Zn7Cu2Mg12 (P-3, no. 147); DFT (r2SCAN); magnetic moment 0.0 Bohr magnetons per atom
SnGa2MgN4 (I-4, no. 82); DFT (r2SCAN); magnetic moment 0.0 Bohr magnetons per atom
CdZnBe3S5 (P1), P on S's site; the study of a defect (r2SCAN+rVV10, along one configuration coordinate); defect Huang-Rhys factor S 8.3; acceptor-related photoluminescence bandwidth (room temperature) 0.37 eV
KFeGe3O8 (P-1), neutral O vacancy; r2SCAN+U; vacancy-induced change in total magnetic moment 0.00 μ_B
Na2Zn7Sn2As8 (P-4m2); hybrid DFT (HSE06); calculated energy band gap 0.5 eV
NbGa2 (I41/amd); DFT (r2SCAN); G 65 GPa; elastic modulus 169 GPa
Cd2Li8As2Se3 (R-3m, no. 166), neutral selenium vacancy defect; r2SCAN+rVV10; vacancy-induced change in total magnetic moment 0.00 μ_B
PrCaGe3(010) surface (Cmcm, no. 63); DFT (r2SCAN); surface energy σ 0.5 J m-2
Al6IrNi6Si2 (R3m, no. 160); DFT (r2SCAN); calculated density 6.83 g/cm3; E_compound − E_competing phases 34 meV/atom; atomisation energy per atom 5.03 eV atom⁻¹; DOS at the Fermi level 0.39 per eV per atom
AgKF2 (P6_3/mmc, no. 194); DFT (r2SCAN); calculated density 4.69 g/cm3; E_compound − E_competing phases 51 meV/atom; atomisation energy per atom 3.37 eV atom⁻¹
ReSm2BC(101) surface (Pnma, no. 62); DFT (r2SCAN); surface energy σ 1.4 J m-2
Ba3AgCdS3F3 (P-4m2); DFT (r2SCAN); formation enthalpy -2.6 eV atom⁻¹
Ga2Mo3W3 (P4mm, no. 99); DFT (r2SCAN); mean atomic volume 15 Å3/atom
VS (Pmmn, no. 59); hybrid DFT (HSE06); calculated Eg^dir 2.37 eV
LaTi6N9 (P-31m); DFT (r2SCAN); magnetic moment 0.0 Bohr magnetons per atom
Pb7La (P4/mmm, no. 123); DFT (r2SCAN); formation enthalpy -0.2 eV atom⁻¹
Ir4MgCa3Ge12 (Pm-3n, no. 223); DFT (r2SCAN); mean atomic volume 18 Å3/atom
GaZnLuO4 (P4_122, no. 91); r2SCAN+U, scaled to measurement; Mn²⁺ emission energy (r2SCAN+U) 2.55 eV
Y3AsS3 (Pm-3m, no. 221); r2SCAN+rVV10; bulk modulus B0 82 GPa
vulcanite CuTe(001) surface (Pmmn, no. 59); r2SCAN+D4; work function Φ 4.6 eV
Au2TmCa (Fm-3m, no. 225); DFT (r2SCAN); mean atomic volume 22 Å3/atom
Sn2TlMg2As5 (P1, no. 1); DFT (r2SCAN); G 24 GPa; elastic modulus 62 GPa
Ca3In4O9 (C2/m), (101) surface; r2SCAN+rVV10; surface energy σ 1.5 J m-2
CuHf2B3(0001) surface (P-3m1, no. 164), slab: large; the study of adsorption in BEEF-vdW (on RPBE's structures); BEEF-vdW ensemble spread of the O* binding energy 0.33 eV